C2Cs2MgO6 in R-3m was studied in vdW-DF3-opt2, where its volume equals 15.0 Å³/atom.